Calculated properties

C12H8Cl2CoN4S2 in P-1 | r2SCAN+rVV10 shifted to the HSE06 gap | static index of refraction (electronic only) 1.86 | ε_∞ 3.47 | RI at 589 nm 1.92 | long-wavelength Δn 0.288 | Δn at 589 nm 0.344 | Abbe's number 15
C6H12N2S4 in C2/m | r2SCAN+rVV10 shifted to the HSE06 gap | static index of refraction (electronic only) 1.89 | ε_∞ 3.57 | RI at 589 nm 1.96 | long-wavelength Δn 0.473 | Δn at 589 nm 0.587 | Abbe's number 14
TlCaCeBr6 in P-31c | r2SCAN+U shifted to the HSE06 gap | static index of refraction (electronic only) 1.71 | ε_∞ 2.92 | RI at 589 nm 1.73 | long-wavelength Δn 0.014 | Δn at 589 nm 0.014 | Abbe's number 42
Ba4ZrN4 in P-1 | r2SCAN shifted to the HSE06 gap | static index of refraction (electronic only) 2.54 | ε_∞ 6.46 | RI at 589 nm 2.87 | long-wavelength Δn 0.140 | Δn at 589 nm 0.319 | direct absorption edge (α = 1 μm⁻¹) 2.07 eV
Y3ScTe6 in R-3 | r2SCAN+rVV10 shifted to the HSE06 gap | static index of refraction (electronic only) 2.82 | ε_∞ 7.93 | RI at 589 nm 3.38 | long-wavelength Δn 0.059 | Δn at 589 nm 0.012 | direct absorption edge (α = 1 μm⁻¹) 2.14 eV
Rb2NaAlAs2 in Ibam | r2SCAN+rVV10 shifted to the HSE06 gap | static index of refraction (electronic only) 2.51 | ε_∞ 6.28 | RI at 589 nm 2.92 | long-wavelength Δn 0.101 | Δn at 589 nm 0.202 | direct absorption edge (α = 1 μm⁻¹) 2.12 eV
LiMgAlH6 in P321 | r2SCAN shifted to the HSE06 gap | static index of refraction (electronic only) 1.89 | ε_∞ 3.56 | RI at 589 nm 1.94 | long-wavelength Δn 0.026 | Δn at 589 nm 0.029 | Abbe's number 26
Tl2PbGeCl6 in C2/m | r2SCAN+rVV10 shifted to the HSE06 gap | static index of refraction (electronic only) 2.16 | ε_∞ 4.68 | RI at 589 nm 2.30 | long-wavelength Δn 0.052 | Δn at 589 nm 0.067 | direct absorption edge (α = 1 μm⁻¹) 2.70 eV
CrNb3(PO4)6 in R3 | r2SCAN+U shifted to the HSE06 gap | static index of refraction (electronic only) 1.79 | ε_∞ 3.19 | RI at 589 nm 1.83 | long-wavelength Δn 0.014 | Δn at 589 nm 0.016 | Abbe's number 25
Cs2MnH6 in P63mc | r2SCAN shifted to the HSE06 gap | static index of refraction (electronic only) 1.75 | ε_∞ 3.07 | RI at 589 nm 1.81 | long-wavelength Δn 0.021 | Δn at 589 nm 0.025 | Abbe's number 19
Na2MgMoO4 in P2/m | r2SCAN+U shifted to the HSE06 gap | static index of refraction (electronic only) 2.00 | ε_∞ 3.98 | RI at 589 nm 1.93 | long-wavelength Δn 0.238 | Δn at 589 nm 0.236 | direct absorption edge (α = 1 μm⁻¹) 1.72 eV
Li3AmO4 in I4/mmm | r2SCAN shifted to the HSE06 gap | static index of refraction (electronic only) 2.09 | ε_∞ 4.35 | RI at 589 nm 2.15 | long-wavelength Δn 0.181 | Δn at 589 nm 0.186 | Abbe's number 20